Simulation summary

We ran r²SCAN on Nd$_{3}$Ir [Pnma, #62] and found that its plasma frequency is 1.94 eV, its rms Fermi velocity is 2.08 ×10⁵ m/s, its resistivity times mean free path is 29.4 ×10⁻¹⁶ Ω m², its lowest plasma frequency is 1.85 eV, its highest plasma frequency is 2.00 eV and its resistivity times mean free path along best axis is 28.2 ×10⁻¹⁶ Ω m².

We ran r²SCAN on Ca2PtZn6 [P-3m1] and found that its plasma frequency is 4.79 eV, its rms Fermi velocity is 6.56 ×10⁵ m/s, its resistivity times mean free path is 15.1 ×10⁻¹⁶ Ω m², its lowest plasma frequency is 4.54 eV, its highest plasma frequency is 4.91 eV and its resistivity times mean free path along best axis is 14.8 ×10⁻¹⁶ Ω m².

We ran r²SCAN on Sc$_{2}$Ni$_{3}$Ge$_{5}$ [Cmc2$_{1}$, #36] and found that its plasma frequency is 2.17 eV, its rms Fermi velocity is 2.83 ×10⁵ m/s, its resistivity times mean free path is 33.9 ×10⁻¹⁶ Ω m², its lowest plasma frequency is 1.45 eV, its highest plasma frequency is 2.46 eV and its resistivity times mean free path along best axis is 23.9 ×10⁻¹⁶ Ω m².

When Ba6AgN [R-3] is calculated with r²SCAN, the plasma frequency is 1.43 eV, the rms Fermi velocity is 2.08 ×10⁵ m/s, the resistivity times mean free path is 54.4 ×10⁻¹⁶ Ω m², the lowest plasma frequency is 1.36 eV, the highest plasma frequency is 1.56 eV and the resistivity times mean free path along best axis is 49.1 ×10⁻¹⁶ Ω m².

When Y$_{2}$MnRh$_{3}$ [R$\bar{3}$m, #166] is calculated with r²SCAN, the plasma frequency is 2.69 eV, the rms Fermi velocity is 3.10 ×10⁵ m/s, the resistivity times mean free path is 23.3 ×10⁻¹⁶ Ω m², the lowest plasma frequency is 2.61 eV, the highest plasma frequency is 2.72 eV and the resistivity times mean free path along best axis is 23.0 ×10⁻¹⁶ Ω m².

When tetradymite-type Hf$_{2}$PTe$_{2}$ is calculated with r2SCAN+rVV10, the plasma frequency is 3.92 eV, the rms Fermi velocity is 7.14 ×10⁵ m/s, the resistivity times mean free path is 23.1 ×10⁻¹⁶ Ω m², the lowest plasma frequency is 1.76 eV, the highest plasma frequency is 4.64 eV and the resistivity times mean free path along best axis is 16.4 ×10⁻¹⁶ Ω m².

When Ta$_{2}$WS$_{6}$ [C2/m, #12] is calculated with r2SCAN+rVV10, the plasma frequency is 1.82 eV, the rms Fermi velocity is 2.95 ×10⁵ m/s, the resistivity times mean free path is 47.2 ×10⁻¹⁶ Ω m², the lowest plasma frequency is 0.98 eV, the highest plasma frequency is 2.73 eV and the resistivity times mean free path along best axis is 22.6 ×10⁻¹⁶ Ω m².

We ran r²SCAN on Y2Au3InAl4 [P-4m2] and found that its plasma frequency is 4.98 eV, its rms Fermi velocity is 7.84 ×10⁵ m/s, its resistivity times mean free path is 16.3 ×10⁻¹⁶ Ω m², its lowest plasma frequency is 3.61 eV, its highest plasma frequency is 5.54 eV and its resistivity times mean free path along best axis is 13.3 ×10⁻¹⁶ Ω m².